Within the Bethe-Salpeter equation (on r2SCAN's bands), Na6HSe2F (space group Fm-3m) is found to have a BSE-calculated electron–hole binding energy of the lowest-lying spin-singlet exciton of 0.868 eV, an energy offset ΔE of the lowest optically bright exciton from the lowest singlet state of 0.000 meV, a splitting between the lowest singlet and the first non-dark singlet of 0.000 meV, a total oscillator strength of the lowest bright exciton of 13.02 per nm³, an oscillator strength of the first bright exciton along its strongest polarization direction of 13.0 per nm³ and an exciton singlet–triplet splitting of 228.5 meV.
Within the Bethe-Salpeter equation (on r2SCAN's bands), elpasolite Cs<sub>2</sub>NaScF<sub>6</sub> is found to have a BSE-calculated electron–hole binding energy of the lowest-lying spin-singlet exciton of 3.259 eV, an energy offset ΔE of the lowest optically bright exciton from the lowest singlet state of 286 meV, a total oscillator strength of the lowest bright exciton of 0.75 per nm³, an oscillator strength of the first bright exciton along its strongest polarization direction of 0.8 per nm³ and an exciton singlet–triplet splitting of 212.7 meV.
NaBa<sub>3</sub>S<sub>3</sub>Br (space group R3m, rhombohedral) was studied in the Bethe-Salpeter equation (on r2SCAN's bands), where its BSE-calculated electron–hole binding energy of the lowest-lying spin-singlet exciton equals 0.370 eV and its exciton singlet–triplet splitting equals 15.8 meV.
Sc<sub>3</sub>RhO<sub>6</sub> (space group R3, rhombohedral) was studied in the Bethe-Salpeter equation (on r2SCAN's bands), where its BSE-calculated electron–hole binding energy of the lowest-lying spin-singlet exciton equals 1.447 eV, its energy of the first bright exciton relative to the lowest singlet equals 1164 meV, its total oscillator strength of the lowest bright exciton equals 0.11 per nm³, its oscillator strength of the first bright exciton along its strongest polarization direction equals 0.2 per nm³ and its exciton singlet–triplet splitting equals 455.8 meV.